Compound, Space group, Functional, Remark, Result
Ag3CuTi2, "P-6m2, No. 187", HSE06, -, theoretical band gap E_g 0.00 eV
Pb2AgLiCl6, "R3, No. 146", TASK, -, effective mass of electrons 1.48 m0
HgAg2SiSe3Te, "Cm, No. 8", PET-OMat-S (machine-learned potential), without LO-TO splitting, highest Γ-point phonon frequency 373 cm-1
NiBaAs2, "Cmcm, No. 63", HSE06, -, mean density of states in a window of roughly ±0.2 eV centred on E_F 0.288 states/eV per atom